Within r2SCAN, cubic manganese aluminum (MnAl) [Pm3̄m] is found to have a density of states within about 0.4 eV of the Fermi level of 0.508 states/eV per atom, a spin polarisation near the Fermi level of -39.37 % and a largest spin moment on one atom of 3.377 μB. Experiment gives MnAl (τ, P4/mmm) an ordered moment of 1.94 μB (for Mn).
A neutral O interstitial in LaTiO3 [R-3c] (30-atom cell, from the pure elements) was studied in r2SCAN, where its formation energy equals -2.74 eV.
Within HISS, a neutral vacancy on the Se sublattice (site 2 of 4) in hexagonal ordered Ga₀.₇₅Al₀.₂₅Se [P6₃mc] (calculated in a cell of 48 atoms) is found to have a computed widest gap near the Fermi level of 1.264 eV and a computed gap between filled and empty levels of 1.264 eV.
rhombohedral Ga₂AlAs₃ [R3] was studied in HSE06, where its computed widest gap near the Fermi level equals 1.559 eV and its computed gap between filled and empty levels equals 1.559 eV.
Within r2SCAN, tetragonal Y₂Pt₂Sn(100) [P4/mbm] (7.6 Å thick film) is found to have a surface energy of 1.45 J/m2.
Within PBEsol, Mg substituting for Ge in A15 Mo3Ge [Pm-3n] (1 in 8) is found to have a density of states within about 0.4 eV of the Fermi level of 0.499 states/eV per atom.
A 2D slab of orthorhombic ordered GaSe₀.₇₅S₀.₂₅ [Pmc2₁] (2L) was studied in r²SCAN+D4 (remark: doubtful), where its electron affinity equals 3.83 eV.
monoclinic PbCd₂ZnSe₄(010) [Cm] (6.4 Å thick film) was studied in HSE06, where its ionization potential equals 5.68 eV.
Within PBEsol, pyrite-type rhodium(IV) oxide is found to have a density of states within about 0.4 eV of the Fermi level of 0.641 states/eV per atom.
Within PBEsol+D3(BJ), monoclinic ordered CsNa₀.₅Li₁.₅As [Pm] is found to have a computed widest gap near the Fermi level of 0.471 eV and a computed gap between filled and empty levels of 0.471 eV.
A neutral vacancy on the P sublattice (3-fold site) in trigonal Ca₃Cu₂Zn₂P₄ [P3̄m1] (33-atom host supercell, chemical potentials taken from the elemental phases) was studied in r²SCAN+D4, where its formation energy equals 4.70 eV.
monoclinic LuBiO₄(001) [P2/c] (5.4 Å thick film) was studied in HSE06, where its computed smallest direct gap equals 2.873 eV.
Within HSE06, a substitutional Ni impurity at the Ir site in A15 V₃Ir [Pm3̄n] (substituted fraction x = 1/8) is found to have a substitution energy of 2.19 eV.
tetragonal Ca₂BeN₂(100) [I4/mmm] (7.0 Å thick film) was studied in HSE06, where its work function equals 2.67 eV.
A neutral native Li interstitial in rhombohedral LiSnS₂ [R3̄m] (28-atom host supercell, chemical potentials taken from the elemental phases) was studied in PBEsol, where its formation energy equals -0.91 eV.
The (100) surface of UNi2P2 [I4/mmm] (7.4 Å film) was studied in PBEsol, where its surface energy equals 2.12 J/m2.
Within LDA, the (100) surface of Pt3Pd7 [C2/m] (6.9 Å film) (remark: doubtful) is found to have a density of states within about 0.2 eV of the Fermi level of 2.047 states/eV per atom.
Within MACE-MPA-0 (machine-learned potential), trigonal BaLaPd₂P₂ [P3̄m1] is found to have a lowest optical phonon at the zone centre (negative if imaginary) of 61.18 cm⁻¹.
Within PBEsol, orthorhombic Mn₅Ge [Cmmm] (remark: doubtful) is found to have a lattice constant a of 3.719 Å, a lattice constant b of 9.720 Å, a lattice constant c of 3.692 Å, a density of 8.641 g/cm³, a mean distance to the nearest neighbour of 2.400 Å and a shortest distance between two atoms of 2.343 Å.
The (100) surface of NiS2 [Pnnm] (9.0 Å film) was studied in PBEsol, where its surface energy equals 0.69 J/m2.
A neutral Sr vacancy (12-fold site) in Ba5Sr5Mg2 [C2/m] (36-atom cell, from the pure elements) was studied in r²SCAN+D3(BJ), where its formation energy equals 1.07 eV.
Within PBEsol, a substitutional O impurity at the N site in hexagonal Zr₃InN₂ [P6₃/mmc] (substituted fraction x = 1/12) is found to have a substitution energy of -1.41 eV.
A substitutional Zr impurity at the Hf site in tetragonal MgHf₂Ga₉ [P4/mmm] (substituted fraction x = 1/8) was studied in HSE06 (remark: doubtful: it includes the strain energy of another functional's geometry), where its substitution energy equals -0.49 eV.
A (100)-oriented slab of YFe₄Ge₂ (around 7 Å in thickness) was studied in PBEsol, where its density of states within about 0.2 eV of the Fermi level equals 0.944 states/eV per atom, its spin polarisation near the Fermi level equals -16.59 % and its largest spin moment on one atom equals 1.963 μB.